Computed values

r2SCAN predicts that PbSn intermetallic (#187) has a volumetric mass density of 7.016 g/cm³, an average nearest-neighbor distance ⟨d$_{NN}$⟩ of 2.893 Å, an a of 4.766 Å, a lattice parameter c of 7.842 Å and an average Pb-site bond length (4 nearest neighbors) of 2.944 Å. r2SCAN gives TaTiSiC$_3$ (#156) a volumetric mass density of 6.446 g/cm³, an average nearest-neighbor distance ⟨d$_{NN}$⟩ of 1.971 Å, an a of 3.248 Å, a lattice parameter c of 8.261 Å and an average Ta-site bond length (4 nearest neighbors) of 2.056 Å. r2SCAN gives In$_5$NP$_4$ (#82) a volumetric mass density of 5.071 g/cm³, an average nearest-neighbor distance ⟨d$_{NN}$⟩ of 2.369 Å, an a of 9.027 Å, a lattice parameter c of 5.722 Å and a d$_{avg}$ (In site to first-shell neighbours) of 2.369 Å. r2SCAN gives zirconium tin sulfide (ZrSnS$_4$) (#82) a volumetric mass density of 3.140 g/cm³, an average nearest-neighbor distance ⟨d$_{NN}$⟩ of 2.408 Å, an a of 5.851 Å, a lattice parameter c of 10.45 Å and an average Zr-site bond length (4 nearest neighbors) of 2.424 Å. r2SCAN gives MgPdCuGa intermetallic (#216) a volumetric mass density of 7.610 g/cm³, an average nearest-neighbor distance ⟨d$_{NN}$⟩ of 2.655 Å, an a of 6.131 Å and an average Ga-site bond length (8 nearest neighbors) of 2.655 Å. PBEsol gives Ca$_2$MgB$_2$O$_6$ (#12) a volumetric mass density of 3.268 g/cm³, an average nearest-neighbor distance ⟨d$_{NN}$⟩ of 1.629 Å, an a of 8.661 Å, a lattice constant b of 5.052 Å, a lattice parameter c of 5.862 Å and a ∠(a, c) of the conventional cell of 118.4 deg. HSE06 predicts that magnesium tin fluoride (MgSnF$_6$) (#225) has a volumetric mass density of 3.466 g/cm³, an average nearest-neighbor distance ⟨d$_{NN}$⟩ of 1.969 Å, an a of 7.898 Å and an average Sn-site bond length (6 nearest neighbors) of 1.967 Å. In experiments on unstrained CoSi (cubic, P213), the density is 6.65 g/cm³. r2SCAN gives CsCl-type CoSi ((001) in-plane biaxial strain of -0.75%) a volumetric mass density of 6.905 g/cm³, an average nearest-neighbor distance ⟨d$_{NN}$⟩ of 2.387 Å, a shortest Co nearest-neighbour distance of 2.387 Å, a maximum first-shell bond length around cobalt of 2.387 Å and a lattice strain Δd/d$_0$ of the (001) planes of 0.720 %. PBEsol predicts that Ba2La2InGa3Al4 (I4mm) has a volumetric mass density of 5.226 g/cm³, an average nearest-neighbor distance ⟨d$_{NN}$⟩ of 2.902 Å, an a of 6.292 Å, a lattice parameter c of 15.80 Å and an average La-site bond length (8 nearest neighbors) of 3.234 Å. r2SCAN gives magnesium nickel phosphide (MgNiP) (#129) a volumetric mass density of 4.527 g/cm³, an average nearest-neighbor distance ⟨d$_{NN}$⟩ of 2.406 Å, an a of 3.778 Å, a lattice parameter c of 5.858 Å and an average Ni-site bond length (12 nearest neighbors) of 2.559 Å. r2SCAN gives Al$_5$NAsP$_2$Sb (#8) a volumetric mass density of 3.407 g/cm³, an average nearest-neighbor distance ⟨d$_{NN}$⟩ of 2.233 Å, an a of 20.08 Å, a lattice constant b of 3.824 Å, a lattice parameter c of 5.362 Å and a ∠(a, c) of the conventional cell of 105.3 deg. r2SCAN gives scandium indium yttrium nitride (Sc$_4$In$_2$YN$_7$) (#160) a volumetric mass density of 5.803 g/cm³, an average nearest-neighbor distance ⟨d$_{NN}$⟩ of 2.283 Å, an a of 3.269 Å, a lattice parameter c of 55.32 Å and an average Y-site bond length (6 nearest neighbors) of 2.366 Å. r2SCAN gives Ag$_2$GeSSe$_2$ (#36) a volumetric mass density of 5.424 g/cm³, an average nearest-neighbor distance ⟨d$_{NN}$⟩ of 2.388 Å, an a of 12.29 Å, a lattice constant b of 7.231 Å, a lattice parameter c of 6.594 Å and an average Ag-site bond length (4 nearest neighbors) of 2.639 Å. r2SCAN predicts that lutetium copper silicide (LuCuSi) (#186) has a volumetric mass density of 8.631 g/cm³, an average nearest-neighbor distance ⟨d$_{NN}$⟩ of 2.543 Å, an a of 4.111 Å, a lattice parameter c of 7.008 Å and an average Si-site bond length (10 nearest neighbors) of 2.806 Å. r2SCAN gives Ba$_2$La$_4$S$_5$O$_3$ (#8) a volumetric mass density of 4.495 g/cm³, an average nearest-neighbor distance ⟨d$_{NN}$⟩ of 2.598 Å, an a of 13.53 Å, a lattice constant b of 7.958 Å, a lattice parameter c of 8.800 Å and a ∠(a, c) of the conventional cell of 125.9 deg. r2SCAN predicts that HfNi$_5$ intermetallic (#65) has a volumetric mass density of 10.98 g/cm³, an average nearest-neighbor distance ⟨d$_{NN}$⟩ of 2.490 Å, an a of 3.646 Å, a lattice constant b of 10.71 Å, a lattice parameter c of 3.654 Å and an average Hf-site bond length (12 nearest neighbors) of 2.596 Å. As measured, IrO2 (P42/mnm) has a density of 11.7 g/cm³ (tetragonal, 298 K) and a = 4.498, c = 3.154 Å (tetragonal). r2SCAN predicts that rutile-type IrO$_2$ has a volumetric mass density of 11.70 g/cm³, an average nearest-neighbor distance ⟨d$_{NN}$⟩ of 1.958 Å, an a of 4.487 Å, a lattice parameter c of 3.162 Å and an average bond length from Ir to its 6 closest atoms of 1.982 Å. HSE06 gives HfZr3N4Se2 (Cm) a volumetric mass density of 7.320 g/cm³, an average nearest-neighbor distance ⟨d$_{NN}$⟩ of 2.290 Å, an a of 14.68 Å, a lattice constant b of 3.628 Å, a lattice parameter c of 6.281 Å and a ∠(a, c) of the conventional cell of 115.3 deg. r2SCAN gives Ag$_3$SbO$_4$ (#218) (uniaxial [110] strain of -1%) a volumetric mass density of 6.865 g/cm³, an average nearest-neighbor distance ⟨d$_{NN}$⟩ of 2.069 Å, a shortest Sb nearest-neighbour distance of 1.897 Å, a maximum first-shell bond length around antimony of 1.898 Å and a mean strain normal to the load axis of 0.472 %. r2SCAN predicts that YScGa2O4Se2 (I4mm) has a volumetric mass density of 5.216 g/cm³, an average nearest-neighbor distance ⟨d$_{NN}$⟩ of 2.100 Å, an a of 5.245 Å, a lattice parameter c of 11.46 Å, an average bond length from Y to its 4 closest atoms of 2.287 Å and an average bond length from Sc to its 4 closest atoms of 2.106 Å. rVV10 gives 2H-CrS2 (P63/mmc) a volumetric mass density of 3.824 g/cm³, an average nearest-neighbor distance ⟨d$_{NN}$⟩ of 2.312 Å, an a of 3.082 Å, a lattice parameter c of 12.26 Å and an average S-site bond length (3 nearest neighbors) of 2.312 Å. r2SCAN predicts that Fr$_2$LuAgI$_3$Br$_3$ (#42) has a volumetric mass density of 5.659 g/cm³, an average nearest-neighbor distance ⟨d$_{NN}$⟩ of 3.090 Å, an a of 11.38 Å, a lattice constant b of 11.89 Å, a lattice parameter c of 11.71 Å and an average bond length from Br to its 2 closest atoms of 2.846 Å. r2SCAN predicts that MoCr$_7$ intermetallic (#139) has a volumetric mass density of 8.012 g/cm³, an average nearest-neighbor distance ⟨d$_{NN}$⟩ of 2.476 Å, an a of 4.068 Å, a lattice parameter c of 11.52 Å and an average Mo-site bond length (8 nearest neighbors) of 2.513 Å. r2SCAN gives calcium molybdenum indium nitride (Ca$_2$MoInN) (#123) a volumetric mass density of 4.994 g/cm³, an average nearest-neighbor distance ⟨d$_{NN}$⟩ of 2.455 Å, an a of 4.998 Å, a lattice parameter c of 4.060 Å and an average Mo-site bond length (2 nearest neighbors) of 2.030 Å.